Calculated properties

zinc blende GaSb (No. 216)
functional: r2SCAN+rVV10
volume per atom: 28.4 Å^3/atom

Co2OCl2 (P-3m1)
functional: r2SCAN+rVV10
volume per atom: 15.3 Å^3/atom

alpha-PbSnF4 (No. 129)
functional: r2SCAN
volume per atom: 16.3 Å^3/atom

TaVMn (No. 74)
functional: PBE
volume per atom: 14.2 Å^3/atom

NaYHg4O4 (No. 12)
functional: r2SCAN
volume per atom: 17.7 Å^3/atom

La2GdAs2 (No. 166)
functional: r2SCAN
volume per atom: 31.8 Å^3/atom

Cs3NaCl2 (No. 164)
functional: r2SCAN+rVV10
volume per atom: 51.9 Å^3/atom

Rb2RaBr4 (No. 122)
functional: r2SCAN+rVV10
volume per atom: 36.2 Å^3/atom

NbRu2Zn (No. 123)
functional: r2SCAN
volume per atom: 14.6 Å^3/atom

LiYSi (No. 189), non-spin-polarized
functional: r2SCAN
volume per atom: 20.2 Å^3/atom

half-Heusler NbRuSb
functional: r2SCAN+rVV10
volume per atom: 19.3 Å^3/atom

Rb2Pb2Se3 (No. 15)
functional: r2SCAN+rVV10
volume per atom: 36.9 Å^3/atom